1. Nb3Se5 (space group P1), substitutional S impurity at the Se site (site 4 of 10), 1 out of 30: r²SCAN+D3(BJ) (remark: doubtful: it includes the strain energy of another functional's geometry) ΔE_sub -0.52 eV
2. LaAg2O4 (space group I41/a), neutral O interstitial, 28-atom cell, from the pure elements: DFT-HSE06 (remark: doubtful: it includes the strain energy of another functional's geometry) ΔEf 3.78 eV
3. LaCsTe2 (space group R-3m), substitutional Bi impurity at the Te site, 1 out of 14: DFT (LDA) (remark: doubtful: it includes the strain energy of another functional's geometry) ΔE_sub 2.60 eV
4. Cu6Ba2P3 (space group P-62m): BEEF-vdW N(E) within ~0.4 eV of EF 0.232 states/eV per atom
5. AgC2S2O6F6 (silver(II) trifluoromethanesulfonate) (space group P-1), freestanding sheet, number of layers: 2: HSE03 theoretical energy gap 0.00 eV
6. Ge5Si3C2 (space group Imm2), (100) surface plane, 7.2 Å thick film: DFT-PBEsol work function 4.55 eV
7. Pd4TiHf (space group Cmmm): DFT-r2SCAN mass density 11.24 g/cm³, mean nearest-neighbour distance 2.730 angstrom, unit-cell parameter a 4.710 angstrom, lattice parameter b 8.696 angstrom, lattice constant c 4.705 angstrom, average distance between Ti and its 14 nearest neighbours 2.934 angstrom
8. BaMgF4 (barium magnesium tetrafluoride) (space group Cmc2_1), (010) surface plane, 7.3 Å thick film: DFT-HSE06 valence band maximum below the vacuum level 9.63 eV
9. rutile VO2 (space group P42/mnm), (101) surface, 7.2 Å film: WC total magnetic moment per atom 0.33 Bohr magnetons per atom
10. InSbSe3 (space group Cmc2_1), freestanding sheet, number of layers: 2: DFT (LDA) electron affinity χ 5.03 eV
11. Sn2NiLa6 (space group Fm-3m), substitutional Cu impurity at the Ni site, 1 out of 4: HISS N(E) within ~0.4 eV of EF 0.855 states/eV per atom
12. NiAu4 (space group I4/m), (110) surface, 13.4 Å film: DFT (LDA) work function 5.47 eV
13. Pt2Si (diplatinum silicide) (space group P31m), substitutional Nb impurity at the Pt site (4-fold site), 1 out of 18: MS-PBEl N(E) within ~0.4 eV of EF 0.315 states/eV per atom
14. AlPt2Y (space group P6_3/mmc): DFT-r2SCAN mean atomic volume 18.6 Å³/atom
15. Mg3BN3 (space group P63/mmc): r²SCANh theoretical maximum gap around the Fermi energy 2.510 eV, theoretical HOMO-LUMO gap 2.510 eV
16. CoPt5Ni4 (space group P4/mmm): DFT-HSE06 (remark: doubtful) ΔEf -0.38 eV atom⁻¹
17. Pt5Fe (space group C2/m): SCAN+rVV10 (remark: doubtful: it includes the strain energy of another functional's geometry) ΔEf -0.21 eV atom⁻¹
18. Ga2TaTi3C2 (space group P3m1), substitutional Cl impurity at the C site (next to 6 Ti), 1 out of 8: r²SCAN+SOC N(E) within ~0.4 eV of EF 0.369 states/eV per atom
19. Ca2Al2O5 (C2A) (space group Fmmm), substitutional Ga impurity at the Al site (4-fold site), 1 out of 8: DFT-r2SCAN unit-cell parameter a 7.450 angstrom, lattice parameter b 7.605 angstrom, lattice constant c 14.52 angstrom, average bond length at the dopant site (4 nearest neighbors) 1.860 angstrom, atomic volume change ΔΩ/Ω0 0.485 %
20. Rh4MnHf5 (space group P4/mmm), (110) surface plane, 6.8 Å thick film: DFT-HSE06 (remark: doubtful: it includes the strain energy of another functional's geometry) γ_surf 1.50 J/m²
21. In3P2Sb (space group Cmc2_1), (110) surface plane, 12.7 Å thick film: HISS+SOC theoretical energy gap 1.77 eV
22. AlAu2Ca (space group Pnma): PET-OMat-S (machine-learned potential) bulk modulus K 70 GPa
23. RbNa2NiO2 (space group I4/mmm), (100) surface, 4.6 Å film: DFT-HSE06 theoretical energy gap 1.28 eV
24. B11 TiAu (space group P4/nmm), As substituting for Au, 1 in 16: DFT-PBEsol ΔE_sub 0.07 eV
25. ZrS2 (zirconium(IV) sulfide) (space group Fd-3m), (001) surface plane, 12.9 Å thick film: DFT-r2SCAN electron affinity χ 5.25 eV
26. Mg2Zn2SiGeO8 (space group Cm): LAK (remark: doubtful: it includes the strain energy of another functional's geometry) ΔEf -2.28 eV atom⁻¹
27. SnAlS2 (space group I4/mcm), (100) surface plane, 3.9 Å thick film: DFT-r2SCAN mean nearest-neighbour distance 2.423 angstrom, extent of the slab's atomic coordinates along the surface normal 2.155 angstrom, separation of the closest pair of atoms 2.279 angstrom
28. cubic perovskite strontium metasilicate: mBJ theoretical maximum gap around the Fermi energy 4.177 eV, theoretical HOMO-LUMO gap 4.177 eV
29. AlPdMg2 (space group P6_3/mmc), (0001) surface plane, 17.2 Å thick film: r²SCAN+SOC (remark: doubtful: it includes the strain energy of another functional's geometry) γ_surf 0.84 J/m²
30. CuCo3LaC (space group P6/mmm): r²SCAN+SOC N(E) within ~0.4 eV of EF 0.713 states/eV per atom
31. Ba2Nb2O7 (space group P21), Sc substituting for Ba (12-fold site), 1 in 8: vdW-DF-C09 theoretical maximum gap around the Fermi energy 2.393 eV, theoretical HOMO-LUMO gap 0.000 eV
32. ZnKP (space group P-6m2), (11-20) surface plane, 8.1 Å thick film: r²SCAN+rVV10 γ_surf 0.70 J/m²